Calculated properties

crystal	system	functional	remark	result
Si monovacancy near the interface between HfO2 and Si(001)	HfO2/Si(001) interface 1 at the upper face of the Si, 1.7 Å deep in Si, site with Si coordination number 4	DFT-HSE06	one site in one model; includes a wider rearrangement of the stack; not converged with the cell's size; this method missed its lab check	(+1/-1) charge transition level above the VBM of amorphous HfO2 3.18 eV; thermodynamic transition level (+1/-1), energy below the conduction band minimum of amorphous HfO2 2.37 eV
ring-C6 adsorbed on Al-terminated RuAl(100)	ring-C6: a ring of bare carbon atoms	r²SCAN+rVV10//rev-vdW-DF2	the same calculation in rev-vdW-DF2 missed its lab check	energy of formation from CH4(g) and H2(g) 14.47 eV
F⁺ fragment ion production via e⁻ + TiOF → TiO + F⁺ + 2e⁻ in the gas phase	-	CCSD(T)//ωB97X-D3(BJ)	not checked against measurements; some of this molecule's thresholds have a large triples correction	thermochemical threshold at 0 K 23.23 eV
wurtzite GaN with Sc on 41.7% of the cation sites, with the dopants confined to every second basal plane	stress-free, Ga28Sc20N48 cell, single domain	DFT-r2SCAN	not checked against measurements	stress-form piezoelectric constant (e33) 1.36 C m⁻²; stress-form piezoelectric constant (e31) -0.38 C m⁻²; stress-form piezoelectric constant (e15) -0.28 C m⁻²; e31,f -1.06 C m⁻²